Calculated properties

formula, system, theory, remark, result
polar orthorhombic (Pca21) ZrO2 with Mg on 3.12% of the cation sites and compensating vacancies on 1.56% of the O sites, "(001) film at -1% biaxial strain, one quasi-random Zr31MgO63 cell, uniform polarization reversal with oxygen crossing the cation planes, through Pbcm", DFT-r2SCAN, not checked against measurements, "ferroelectric switching barrier 132.8 meV per formula unit; end-point energy difference of the switching path (final minus initial) at fixed dopant arrangement 0.0 meV per formula unit; c-axis spontaneous polarization, half the polarization change on switching 65.7 μC cm⁻²"
amorphous InGaZnO4 (cooled at 270 K/ps), "O atom (bonded to 2 In and 2 Zn; 3.52 Å from the defect) at interstitial H (charge -1; as a hydroxyl; nearest metals Zn at 2.5 Å, Ga at 2.6 Å, Zn at 2.6 Å, Ga at 2.8 Å and In at 2.8 Å)", DFT-r2SCAN, "not checked against measurements; a learned potential made the glass; it may ionize in a larger cell; metals trap two of the electrons, and in HSE06 such forms are almost never as stable as charge +1; without the cell's charged background, about 0.2 eV higher per unit of positive charge; with the core hole its sign may differ", initial-state O 1s core-level binding energy shift relative to the O average in the defect-free film -0.13 eV; initial-state chemical shift of the O 1s XPS binding energy from the same atom's defect-free value 0.11 eV
the Σ3 (55-1)/(117)[1-10] asymmetric tilt grain boundary in CsCl-type IrAl, -, DFT-r2SCAN, not checked against measurements; a lower structure may exist, "reversible work of separation into plain, relaxed crystal faces 3.80 J/m2"
dissociation step *Al(CH3)2Cl → *Al(CH3)Cl + *CH3 on the (321) facet of Mo, -, harmonic transition-state theory on optB88-vdW//rev-vdW-DF2, "the same calculation in rev-vdW-DF2 missed its lab check on barriers; a lower path, on which other bonds change too, may exist; it probably has a faster way to split; further bonds break past the saddle", "log₁₀ of the forward rate constant k_f (s⁻¹) at 200 °C 9.4; log₁₀ of the forward rate constant k_f (s⁻¹) at 300 °C 10.0; log₁₀ of the forward rate constant k_f (s⁻¹) at 400 °C 10.4; log10 of the reverse rate constant in s⁻¹ at 300 °C, per site at unit coverages 4.8; common logarithm of the reaction probability per molecule striking the surface from the gas at 300 °C 0.0"
amorphous oxide with a metal composition of In:Ga:Zn = 3:1:2, "Zn atom (bonded to 4 O and 1 H; to 4 O without the defect; 1.84 Å from the defect) at an O vacancy holding two H (charge 0; as two H on metals; the missing O was bonded to 2 In, 1 Ga and 1 Zn; nearest metals In at 2.1 Å, In at 2.1 Å, Ga at 2.3 Å, Zn at 2.8 Å and Ga at 3.3 Å)", HSE06 on r2SCAN geometries, such values missed their lab check; a learned potential made the glass; includes a lasting rearrangement of the glass, ⁶⁷Zn quadrupole coupling C_Q (eQV_zz/h) -35.5 MHz
tetragonal (P42/nmc) ZrO2 with Y on 12.5% of the cation sites and compensating vacancies on 3.12% of the O sites, "clamped to the polar phase's (111) plane at +2% biaxial strain, in its own lowest orientation, one quasi-random Zr28Y4O62 cell", r2SCAN+rVV10, "the tetragonal cell is distorted, and is tetragonal only on average", average Bader charge of Y 2.27 e; average Bader charge of Zr 2.69 e; average Bader charge of O -1.36 e
adsorbate layer of CN on Al3Ti(110) with Al termination, 1.4 nm² cell, optB88-vdW//rev-vdW-DF2, "not checked against measurements; the surface itself rearranges; may be far too high, as forms that rebuild the surface were set aside", "integral formation energy per adsorbate at 7.1 nm⁻² coverage, vs. CH4(g), NH3(g) and H2(g) 1.81 eV; integral formation energy per adsorbate at 8.6 nm⁻² coverage, vs. CH4(g), NH3(g) and H2(g) 1.92 eV"
C2_ads → 2 C_ads on TaSi2(10-12) (Si-term.), -, rev-vdW-DF2, not checked against measurements; the surface itself rearranges, ΔE_rxn (species adsorbed separately) 0.46 eV
clean ruthenium (0001) surface, "pentakis(dimethylamido)tantalum adsorbed on a full inhibitor layer of butanethiol (bound by BuSH → C4H9S* + ½ H2; 5.7 per nm²), 1.57 nm² cell", r2SCAN+rVV10, -, smallest separation between an Ta atom of the molecule and an H atom of an inhibitor 3.14 Å; precursor Ta height above the top non-hydrogen atom of the undisturbed layer 3.8 Å; net Bader charge of the adsorbed molecule 0.02 e
the aqueous cleavage of the Sn-N bond of Sn(OH)3-NHSn(OH)3 (a cluster model of the oxidised surface of a nitride of Sn) by H2O2 (keeping its O-O bond), "3 further explicit waters, etchant at 1 mol/L, a path on which the metal first binds the new group", r2SCAN-D4/SMD//B3LYP-D4, "this method missed its lab check; a lower path may exist; the metal has fewer neighbors than in many solids, so may react far more easily than its film; the metal may hold too few waters; ωB97M-V's barriers on metals are below measured ones; forms with a further bridge, which can be much lower, were left out", Δ‡G at 25 °C (greatest increase from the reactants or any preceding local minimum) 97.7 kJ/mol; log10 of the Eyring rate constant per bond (s⁻¹) at 25 °C and 1 M etchant -4.3
an isolated pair of neutral F and Os atoms, "lowest electronic state found, positive if the Os end is positive", scalar-relativistic r2SCAN, -, dipole moment at R = 1.1 Å -2.95 D; dipole moment at R = 1.2 Å -2.13 D; dipole moment at R = 1.3 Å -1.31 D; dipole moment at R = 1.4 Å -0.57 D; dipole moment at R = 1.5 Å 0.20 D; dipole moment at R = 1.6 Å 0.91 D
dissociation of SiH3CH3* into SiH2CH3* and H* on the Si-terminated HfSi(210) surface (lattice parameters b < c < a), -, r2SCAN+rVV10//rev-vdW-DF2, not checked against measurements, ΔE_rxn (species adsorbed separately) -0.12 eV